Simulation summary

A Ga atom (bonded to 4 O at 1.81 to 1.90 Å) in amorphous In-Ga-Zn oxide (In:Ga:Zn = 2:1:3) (defect-free, quenched sample 5) was studied in r2SCAN with semicore states (remark: such values missed their lab check; a learned potential made the glass), where its quadrupole coupling C_Q of ⁷¹Ga equals 20.4 MHz.
O on Sb's site in zinc-blende GaSb (space group F-43m) (charge +1, C3v symmetry, local vibrational mode: the highest of 3, 2-fold degenerate) was studied in DFT (r2SCAN), where its harmonic wavenumber equals 371 cm-1, its harmonic wavenumber (64-site cell, one k-point) equals 371 cm-1 and its harmonic wavenumber (¹⁸O in place of ¹⁶O at the defect's O) equals 351 cm-1.